First-principles data

Compound; Symmetry; Case; Method; Remark; Result
cubic Mg6 O8 Ti1; Fm-3m; missing O atom, 24e (0.23, 0, 0), under optimal growth conditions for forming this defect; r²SCAN with HSE06 band edges; further charges may be stable; "formation energy E_f of the defect with charge +2 for a Fermi level at the top of the valence band -4.73 eV; formation energy E_f of the defect with charge +1 for a Fermi level at the top of the valence band -1.72 eV; formation energy E_f of the defect with charge 0 for a Fermi level at the top of the valence band 2.31 eV"
Mn0.75Nb0.25NiP; Pnma; statistically disordered mixed crystal; r2SCAN; -; "average magnitude of the local Mn spin moment (atomic spheres) 3.54 μ_B; average magnitude of the local Nb spin moment (atomic spheres) 0.05 μ_B"
monoclinic Hf1 S3; P2_1/m; substitutional N on the S site, 2e (0.62, 0.25, 0.83); r²SCAN+rVV10 with HSE06 band edges; -; "unpaired electron count at charge +1 0.00; unpaired electron count at charge 0 1; unpaired electron count at charge -1 0.00"
rhombohedral Ba1 Cr2 O8 Rb2; R-3m; missing O atom, 6c (0, 0, 0.33); r²SCAN with HSE06 band edges; further charges may be stable; "unpaired electron count at charge +2 0.00; unpaired electron count at charge +1 1; unpaired electron count at charge 0 0.00"